Simulation summary

GeSi2O6 [C222], biaxially strained by +0.8% in the (010) plane by DFT (PBEsol) => maximum first-shell bond length around silicon 1.632 Å, out-of-plane strain normal to (010) -1.026 %